Simulation summary

DFT (LDA) gives rhombohedral barium lanthanum niobium oxide (Ba2LaNbO6) [R-3] a calculated bandgap of 3.18 eV.
BEEF-vdW predicts that Ag2HgSnSe3S [Cm] has a volume per atom of 29.1 Å³ per atom.
OFR2 gives trigonal calcium lanthanum palladium arsenide (CaLaPd2As2) [P-3m1] (+3.6% strain applied along the [11-20] axis) a calculated bandgap of 0.00 eV.
hybrid DFT (HSE06) gives cubic intermetallic BaMgIn2 [Fm-3m] an E_form of -0.31 eV per atom.
DFT-PBEsol predicts that zinc-blende MgSe [F-43m] has a calculated bandgap of 2.52 eV. Measurements on it find a band gap of 4.05 eV (zinc blende, 300 K).
DFT-PBEsol gives orthorhombic intermetallic ScYPt2 [Amm2] a ν_VRH of 0.364, an aggregate compressional wave velocity VP of 3.909 km/s, a polycrystalline shear wave velocity of 1.809 km/s and an elastic Debye temperature θD of 224.0 K.
DFT (r2SCAN) predicts that trigonal germanium disulfide [P3121] (biaxially strained by -1.5% in the (0001) plane) (remark: without LO-TO splitting) has a highest phonon wavenumber at q = 0 (without LO–TO splitting) of 411 cm-1.
PET-MAD-S 1.6 (machine-learned potential) gives monoclinic aluminum niobate [P2/c] a B0 of 212 GPa.
MGGAC gives monoclinic Ti2IClBr4 [Pm] a calculated bandgap of 0.63 eV.
DFT-PBEsol gives tetragonal intermetallic Ti3FeRh2 [P4/mmm] an E_form of -0.66 eV per atom.
r²SCAN+D3(BJ) gives AcHgO6I [P312] (+1.5% biaxial strain in the (0001) plane) (remark: without LO-TO splitting) a highest phonon wavenumber at q = 0 (without LO–TO splitting) of 704 cm-1.
hybrid DFT (HSE06) gives tetragonal Mg2Rb2PAs [P4mm] a calculated smallest direct gap of 2.093 eV.
DFT (r2SCAN) gives monoclinic CdZn3O2S2 [C2] (biaxially strained by +2% in the (001) plane) a d_max from Cd to its first coordination shell of 2.516 Å and an ε⊥ (normal to the (001) plane) of -2.400 %.
DFT (LDA) gives GeSi2 [I41/amd] (at 0.5 GPa) a calculated smallest direct gap of 0.339 eV.
DFT-PBEsol gives Ca2Zn3S4Te [R3m] an E_form of -1.00 eV per atom.
DFT (r2SCAN) gives rhombohedral Ga3Al2P2Bi3 [R3m] a crystal density of 5.870 g/cm3, an average nearest-neighbor distance of 2.518 Å, a length of lattice vector a of 4.225 Å, a cell length c of 52.25 Å and an avg. NN distance at the Bi site (4 neighbors) of 2.679 Å.